Calculations on monoclinic ordered Cs$_{0.75}$Rb$_{1.25}$Te (Pm) with WC (remark: doubtful: it includes the strain energy of another functional's geometry) yield an energy of mixing from Cs2Te and Rb2Te in the Pnma structure of 9.435 meV/atom.
With HSE06, we obtain for monoclinic ordered Cs$_{0.25}$Rb$_{1.75}$Te (Pm) (remark: doubtful: it includes the strain energy of another functional's geometry) an energy of mixing from Cs2Te and Rb2Te in the Pnma structure of 9.222 meV/atom.